Relaxed structures from a DFT study of the gas-phase silylation HfI4 + SiHCl3 → Hf(SiCl3)I3 + HI

They can include metastable forms and fragments. Learned potentials proposed many of the starting structures.

The products' complex (3 Cl, 1 H, 1 Hf, 4 I and 1 Si atoms, singlet), relaxed in ωB97X-D3(BJ):
10
pbc="F F F"
Hf -0.629 -0.125 0.884
I -0.003 -2.204 2.471
I -3.17 -0.386 0.139
I -0.786 2.019 2.429
I 0.018 -1.98 -1.438
Cl 1.394 0.793 -2.705
Si 0.698 1.387 -0.853
H -0.711 -3.228 -0.72
Cl 2.024 0.359 0.539
Cl 1.165 3.366 -0.746
